Within transition-state theory on r2SCAN+rVV10, the reaction O-H* + Mo(NtBu)2(NMe2)2 → O-Mo(NtBu)2(NMe2)* + HNMe2 (Mo(NtBu)2(NMe2)2 = bis(tert-butylimido)bis(dimethylamido)molybdenum) on amorphous SiO2 with 4.1 OH per nm² (1.45 nm² cell, gas at 10 Pa) (remark: this method missed its lab check on sticking probabilities; an upper limit; no saddle was found; one patch of a glass that a learned potential made; the slab has a lower form) is found to have a log10 of the reactive sticking coefficient at 250 °C of 0.0.
Within CCSD(T)//ωB97X-D3(BJ), the dissociation of an isolated SeOBr₂ molecule into SeBr₂ and O⁻ upon capture of a free electron (remark: not checked against measurements) is found to have a thermodynamic threshold energy at 0 K of 2.15 eV.
As-substituted Si₃Ge (P-4m2, 2.08% of Si atoms replaced, dopant density 7.5×10²⁰ cm⁻³) (ordered alloy, periodic array of neutral dopants, site beside 2 Si and 2 Ge, at the undoped r2SCAN lattice, site symmetry mm2, no spin-orbit coupling) was studied in HSE06 on r2SCAN geometries (remark: not checked against measurements), where its theoretical Eg (undoped host) equals 0.908 eV.
the reaction Mo(PhEt)2* → Mo(cyclo[C(CHCH3)CHCHCHCHCH])(PhEt)* + H* on Mo(321) (PhEt: ethylbenzene) was studied in rev-vdW-DF2 (remark: this method puts whole depositions too far uphill; close to its periodic image, so may depend on the cell's size), where its reaction energy E_rxn, non-interacting separate adsorbates equals -0.76 eV.
Within r2SCAN-D4/SMD//B3LYP-D4, Ge–O scission in GeH₃-OH by HF(aq) (associative pathway, 3 additional explicit waters, etchant concentration 1 mol/L) (remark: this method missed its lab check) is found to have an activation free energy at 25 °C (largest rise from the reactants or any earlier minimum) of 53.7 kJ mol⁻¹ and a log10 of the reaction rate per bond in 1/s from the Eyring equation at 25 °C with 1 M etchant of 3.4.
A B atom (bonded to 3 H, and to N of the surface) of intact adsorbed BH3 on β-Si₃N₄ (0001) facet functionalized with NH₂ at 6.0/nm² and NH at 6.0/nm² (at a coverage of 0.67/nm²) was studied in HSE06 ΔSCF on r2SCAN+rVV10 geometries (remark: not checked against measurements), where its B 1s chemical shift referenced to the boron atom bonded to 3 H in the free BH₃ molecule equals -5.87 eV.
Within one-shot HSE06 on r2SCAN+rVV10 orbitals and geometries, a freestanding (-111)-oriented monoclinic HfO₂ (P21/c) thin film with a thickness of 5 cation layers (unpassivated) (remark: not checked against measurements; the k-mesh can miss a band edge) is found to have an energy from the valence band maximum to the vacuum level (average of both surfaces) of 7.60 eV, a mean electron affinity of the two faces of 2.16 eV and a theoretical band gap Eg (counting any surface states) of 5.44 eV.
Intact adsorbed Si2Cl6 on bare MgO(100) (coverage 0.71 per nm²) was studied in r2SCAN on r2SCAN+rVV10 geometries (remark: a bond of the surface opens), where its ΔVL on adsorption with respect to the adsorbate-free substrate equals 1.05 eV.